Calculated properties

crystal; system; functional; remark; stable charge across the gap of amorphous InGa3Zn2O8 [e]
Zn interstitial near the amorphous Al2O3/amorphous InGa3Zn2O8 interface; 5.8 Å into the amorphous InGa3Zn2O8 from interface 1, bonded to 3 O at charge +2; HISS; "one site in one model; shallow levels aren't counted"; 2